Ni8CuRhAl10 [I4/mmm, tetragonal], +4.5% (001) biaxial strain / BEEF-vdW / density of states within about 0.4 eV of the Fermi level: 0.421 states/eV per atom